| Crystal | Space group | Functional | Magnetic moment [Bohr magnetons per atom] |
|---|---|---|---|
| AuVSe₃ | Cmcm, no. 63 | r2SCAN+rVV10 | 0.0 |